Calculated properties

harmonic transition-state theory on rev-vdW-DF2 run on the reaction Ru(CH2CHCH2)2(cod)* → Ru(CH2CHCH2)(CH2CCH2)(cod)* + H* on Ru(0001) precovered with 1.9 CH2CHCH2 per nm², 1.59 nm² cell, cod: 1,5-cyclooctadiene (remark: this method missed its lab check on clean surfaces' barriers; may be too fast, as any rise to the separated fragments isn't counted) finished: log10 of the forward rate constant in s⁻¹ (200 °C) = 7.1, log10 of the forward rate constant in s⁻¹ (300 °C) = 8.2, log10 of the forward rate constant in s⁻¹ (400 °C) = 9.0
harmonic transition-state theory on optB88-vdW//rev-vdW-DF2 run on reaction Ru(Me-amd)2(CO)2* → Ru(Me-amd)2(CO)* + CO* on Al-terminated RuAl(100) precovered with 13.6 H per nm², 1.61 nm² cell, Me-amd: N,N'-dimethylacetamidinate (remark: the same calculation in rev-vdW-DF2 missed its lab check on clean surfaces' barriers; the barrier may be far too high, as the path may not begin at the reactant's lowest pose; the saddle is mainly another motion than the bond's breaking; may be too fast, as any rise to the separated fragments isn't counted) finished: log10 of the forward rate constant in s⁻¹ (200 °C) = -4.0, log10 of the forward rate constant in s⁻¹ (300 °C) = -1.1, log10 of the forward rate constant in s⁻¹ (400 °C) = 1.0, log10 of the reaction probability per collision from the gas (300 °C, if the layer doesn't block it) = 0.0
harmonic transition-state theory on optB88-vdW//rev-vdW-DF2 run on reaction Rh(EtCp)(cod)* → Rh(cod)* + (EtCp)* on Rh(211) precovered with 7.9 NH per nm², 1.78 nm² cell, cod: 1,5-cyclooctadiene (remark: the same calculation in rev-vdW-DF2 missed its lab check on clean surfaces' barriers; only an estimate, as no saddle converged; may be too fast, as any rise to the separated fragments isn't counted) finished: log10 of the forward rate constant in s⁻¹ (200 °C) = 1.1, log10 of the forward rate constant in s⁻¹ (300 °C) = 3.0, log10 of the forward rate constant in s⁻¹ (400 °C) = 4.4
harmonic transition-state theory on optB88-vdW//rev-vdW-DF2 run on loss of one H atom from adsorbed IrH(CO)4 to the Ir(111) surface, leaving Ir(CO)4* and H*, at a NH precoverage of 5.8 per nm², 1.03 nm² cell (remark: the same calculation in rev-vdW-DF2 missed its lab check on clean surfaces' barriers; the layer rearranges into a higher form than its reference, and a lower one may exist; an adsorbed state may be short-lived; may be too fast, as any rise to the separated fragments isn't counted) finished: log10 of the forward rate constant in s⁻¹ (200 °C) = 12.3, log10 of the forward rate constant in s⁻¹ (300 °C) = 12.5, log10 of the forward rate constant in s⁻¹ (400 °C) = 12.7
harmonic transition-state theory on RPBE//rev-vdW-DF2 run on surface step HF_ads → F_ads + H_ads on tetragonal MoSi2(112) (Si-terminated) with 9.7 F per nm² preadsorbed, 1.24 nm² cell (remark: the surface itself rearranges; may include a further rebuilding of the surface) finished: log10 of the forward rate constant in s⁻¹ (200 °C) = 4.8, log10 of the forward rate constant in s⁻¹ (300 °C) = 6.0, log10 of the forward rate constant in s⁻¹ (400 °C) = 6.9, log10 of the backward rate constant in s⁻¹ (300 °C, per site at unit coverages) = 2.2, log10 of the reaction probability per collision from the gas (300 °C, if the layer doesn't block it) = -8.2
harmonic transition-state theory on RPBE//rev-vdW-DF2 run on the reaction Al(Me-amd)* → Al* + Me-amd* on Al-terminated Ni2Al3(10-11), Me-amd: N,N'-dimethylacetamidinate finished: log10 of the forward rate constant in s⁻¹ (200 °C) = 7.2, log10 of the forward rate constant in s⁻¹ (300 °C) = 8.3, log10 of the forward rate constant in s⁻¹ (400 °C) = 9.0, log10 of the backward rate constant in s⁻¹ (300 °C, per site at unit coverages) = -2.3
harmonic transition-state theory on r²SCAN+rVV10//rev-vdW-DF2 run on TiBr4* → TiBr3* + Br* on C49 TiSi2(021) (Si-terminated, a < c < b setting) (remark: the same calculation in rev-vdW-DF2 missed its lab check on barriers; an adsorbed state has a lower form, perhaps behind a barrier; DFT didn't follow the whole path) finished: log10 of the forward rate constant in s⁻¹ (200 °C) = 11.8, log10 of the forward rate constant in s⁻¹ (300 °C) = 11.9, log10 of the forward rate constant in s⁻¹ (400 °C) = 11.9
harmonic transition-state theory on RPBE//rev-vdW-DF2 run on loss of one Cl atom from adsorbed MoOCl3 to the Mo(110) surface, leaving MoOCl2* and Cl*, at a CH3 precoverage of 7.1 per nm², 1.12 nm² cell (remark: the layer rearranges into a higher form than its reference, and a lower one may exist; the barrier may be too high, as the path starts above the reactants' lowest state; the saddle has no imaginary mode on a rigid slab; an earlier saddle may be higher; may be too fast, as any rise to the separated fragments isn't counted) finished: log10 of the forward rate constant in s⁻¹ (200 °C) = -0.1, log10 of the forward rate constant in s⁻¹ (300 °C) = 2.2, log10 of the forward rate constant in s⁻¹ (400 °C) = 3.7
harmonic transition-state theory on rev-vdW-DF2 run on reaction Ni(EtCp)2* → Ni(cyclo[C(CHCH3)CHCHCHCH])(EtCp)* + H* on Ni/Si-terminated NiSi(010) (axes b < a < c) (remark: this method missed its lab check on barriers) finished: log10 of the forward rate constant in s⁻¹ (200 °C) = 5.8, log10 of the forward rate constant in s⁻¹ (300 °C) = 7.1, log10 of the forward rate constant in s⁻¹ (400 °C) = 7.9, log10 of the reaction probability per collision from the gas (300 °C) = 0.0
harmonic transition-state theory on RPBE//rev-vdW-DF2 run on dissociation of adsorbed NiN into adsorbed Ni and N on Al-terminated NiAl(100) finished: log10 of the forward rate constant in s⁻¹ (200 °C) = 10.4, log10 of the forward rate constant in s⁻¹ (300 °C) = 10.8, log10 of the forward rate constant in s⁻¹ (400 °C) = 11.1, log10 of the backward rate constant in s⁻¹ (300 °C, per site at unit coverages) = 2.7
harmonic transition-state theory on optB88-vdW//rev-vdW-DF2 run on SiCl2F* → SiClF* + Cl* on Co/Si-terminated CoSi2(110) (remark: the same calculation in rev-vdW-DF2 missed its lab check on barriers) finished: log10 of the forward rate constant in s⁻¹ (200 °C) = 10.7, log10 of the forward rate constant in s⁻¹ (300 °C) = 11.0, log10 of the forward rate constant in s⁻¹ (400 °C) = 11.2, log10 of the backward rate constant in s⁻¹ (300 °C, per site at unit coverages) = 11.6
harmonic transition-state theory on RPBE//rev-vdW-DF2 run on elementary step CH3C(O)CHC(CH2)O* → CH3CCHC(CH2)O* + O* on the Al/Cu-terminated η2-CuAl(001) surface, with cell axes ordered b < c < a finished: log10 of the forward rate constant in s⁻¹ (200 °C) = -6.6, log10 of the forward rate constant in s⁻¹ (300 °C) = -3.4, log10 of the forward rate constant in s⁻¹ (400 °C) = -1.1, log10 of the backward rate constant in s⁻¹ (300 °C, per site at unit coverages) = -4.0